r²SCAN gives Zr2Mg3Sc2 [No. 65] an ε1 at 633 nm of -14 and an absorptive part ε2 of the complex permittivity for 633 nm light of 27. r²SCAN gives Cu3SeS [No. 186] a Cu 3d orbital occupancy per atom of 9.7, an occupied Cu 3d band center relative to the Fermi level of -2.35 eV, a Se 4p orbital occupancy per atom of 4.9, an occupied Se 4p band center relative to the Fermi level of -4.22 eV, a S 3p orbital occupancy per atom of 4.9 and an occupied S 3p band center relative to the Fermi level of -4.11 eV. r²SCAN predicts that Ga2IrRuCa [No. 129] has a Ca 3d partial density of states at the Fermi level per eV per Ca atom of 0.17, a Ru 4d partial density of states at the Fermi level per eV per Ru atom of 0.88, an Ir 5d partial density of states at the Fermi level per eV per Ir atom of 0.37, a Ga 4s partial density of states at the Fermi level per eV per Ga atom of 0.049 and a Ga 4p partial density of states at the Fermi level per eV per Ga atom of 0.27. r²SCAN+U predicts that Ca2FeAsO6 [P4mm] has an O 2p orbital occupancy per atom of 5.2 and a DOS-weighted average of E − E_VBM over occupied O 2p states of -2.84 eV. r²SCAN gives Ba6Pd3Ag [P21/m] a Vzz at the Ag nucleus of -2.46 ×10²¹ V/m² and a (Vxx − Vyy)/Vzz at the Ag site of 0.00. r²SCAN+rVV10 gives C14H16N6NiO4S2 [P-1] a bulk modulus B of 15 GPa. r²SCAN+rVV10 predicts that Cd2SeS [No. 115] has a mh* (ab plane) of 0.75 m_e and a mh* along c of 0.81 m_e. r²SCAN predicts that Sn4Co2Y3 [No. 12] has an Y 4d orbital occupancy per atom of 2.2, an occupied Y 4d band center relative to the Fermi level of -2.21 eV, a Co 3d orbital occupancy per atom of 7.8, an occupied Co 3d band center relative to the Fermi level of -2.20 eV, a Sn 5s orbital occupancy per atom of 1.4 and an occupied Sn 5s band center relative to the Fermi level of -7.88 eV.